First-principles data

MgGe$_2$PbO$_5$ (#156), pressure: 1.5 GPa / rVV10 / change in cell volume: -3.865 %
CdInAlO$_4$ (#160), pressure: 3 GPa / PBE / change in cell volume: -1.957 %
InBAsSb (#160), pressure: 2 GPa / PBEsol / change in cell volume: -2.897 %
YAgOS (I-4m2), at 4 GPa / PBE / change in cell volume: -4.590 %
LuNbO2Se2 (P-4m2), at 4 GPa / LDA / change in cell volume: -5.435 %
TiTa$_2$Nb$_2$N$_5$ (#160), pressure: 12 GPa / PBE / change in cell volume: -3.572 %
Mg7MnAs4 (P-42m), at 2 GPa / PBE / change in cell volume: -5.172 %
Hf5ZrN6 (P-6m2), at 4 GPa / r2SCAN / change in cell volume: -1.368 %
Ba$_2$BiTaO$_6$ (#123), pressure: 8 GPa / LDA / change in cell volume: -5.137 %
PbCdSe$_2$ (#160), pressure: 2 GPa / PBEsol / change in cell volume: -4.773 %
Ti$_4$Mo$_2$CN (#164), pressure: 8 GPa / PBE / change in cell volume: -3.902 %
PtAu$_3$Bi$_2$Sn$_2$ (#156), pressure: 2 GPa / PBE / change in cell volume: -2.345 %
MnCoPt4Al2 (R-3m), at 15 GPa / PBEsol / change in cell volume: -6.052 %
BiSb3Se3Te3 (R3m), at 6 GPa / r2SCAN+D3(BJ) / change in cell volume: -11.19 %
Si5C4Ge (R3m), at 5 GPa / PBEsol (remark: doubtful: the cell's symmetry or starting geometry may have kept it from a lower structure) / change in cell volume: -0.167 %
SnCdTe$_2$ (#187), pressure: 2 GPa / rev-vdW-DF2 / change in cell volume: -10.05 %